At the r2SCAN level, ZrSc2Ba3O9 in #164 shows a ρλ figure of merit along the worst transport axis of 48.7 ×10⁻¹⁶ Ω m² and a transport spin polarisation of -100 %.
According to r2SCAN, Ag2ScLa2 in #127 has a ρλ figure of merit along the worst transport axis of 26.3 ×10⁻¹⁶ Ω m².
According to r2SCAN, Zr5Si2Te in I4/mcm has a ρλ figure of merit along the worst transport axis of 22.7 ×10⁻¹⁶ Ω m².
According to r2SCAN, Sc4AsPTe2 in #10 has a ρλ figure of merit along the worst transport axis of 45.7 ×10⁻¹⁶ Ω m².
According to r2SCAN, In2Au6Y in #12 has a ρλ figure of merit along the worst transport axis of 19.6 ×10⁻¹⁶ Ω m².
According to r2SCAN, Pt2MnLa in #166 has a ρλ figure of merit along the worst transport axis of 33.9 ×10⁻¹⁶ Ω m².
At the r2SCAN level, RhMgCaGe2 in #119 shows a ρλ figure of merit along the worst transport axis of 18.0 ×10⁻¹⁶ Ω m².
At the r2SCAN level, CaPd3Ga2 in P6/mmm shows a ρλ figure of merit along the worst transport axis of 60.2 ×10⁻¹⁶ Ω m².